Calculated properties

| Crystal | Symmetry | Case | Theory | Remark | Specific surface energy [J m-2] |
|---|---|---|---|---|---|
| Mn2ZrWO8 | Cmmm | (010) surface, 3.5 Å film | PBEsol | not the ground state | 0.46 |